Simulation summary

amorphous Sb50Te32Si18 by r2SCAN with HSE06's shift (remark: a learned potential made the glass; this method failed a lab check: Tauc gap, between like materials) -> computed Tauc band gap 0.380 eV
amorphous Ga2O3-doped ZnO (23.5 mol% Ga2O3) by r2SCAN with HSE06's shift (remark: a learned potential made the glass) -> RI at 633 nm 1.965
amorphous CaO-doped SiO2 (10 mol% CaO) by r2SCAN with HSE06's shift (remark: a learned potential made the glass) -> computed Tauc band gap 7.21 eV, RI at 633 nm 1.497
amorphous B0.37N0.31H0.32 (mass density 2.618 g cm⁻³) by r2SCAN+rVV10 (remark: a learned potential made the glass) -> Young's modulus 373 GPa, mean coordination number ⟨r⟩ 3.94, mean bond length 1.555 Å, formation energy E_f -0.491 eV atom⁻¹, scalar pressure 22 GPa
amorphous Ni82La18 by r2SCAN meta-GGA (remark: a learned potential made the glass) -> gravimetric density 8.272 g cm⁻³, mean coordination number ⟨r⟩ 11.4, mean bond length 2.702 Å, formation energy E_f -0.0894 eV atom⁻¹
amorphous K2O/MgO-doped SiO2 (14.9 mol% K2O and 6.9 mol% MgO) by r2SCAN meta-GGA (remark: a learned potential made the glass) -> DC dielectric constant 5.64
amorphous Se52Ge26Te22 by r2SCAN meta-GGA (remark: a learned potential made the glass) -> DC dielectric constant 10.0
amorphous In0.36Zn0.36Sn0.28O1.46 by r2SCAN meta-GGA (remark: a learned potential made the glass) -> DC dielectric constant 14.8
amorphous HfO2-Nb2O5 (27.4 mol% Nb2O5, balance HfO2) by r2SCAN+rVV10 (remark: a learned potential made the glass) -> gravimetric density 7.068 g cm⁻³, Young's modulus 118 GPa, mean coordination of the cations 6.12, mean bond length 2.059 Å, formation energy E_f -3.31 eV atom⁻¹
amorphous Si50K25P25 oxide by r2SCAN meta-GGA (remark: a learned potential made the glass) -> DC dielectric constant 5.07
amorphous Si oxynitride with 90% N by r2SCAN with HSE06's shift (remark: a learned potential made the glass) -> computed Tauc band gap 4.56 eV, RI at 633 nm 1.993
amorphous W61Mo24Ti10Zr5 by r2SCAN meta-GGA (remark: a learned potential made the glass) -> gravimetric density 14.37 g cm⁻³, mean coordination number ⟨r⟩ 12.8, mean bond length 2.908 Å, formation energy E_f 0.316 eV atom⁻¹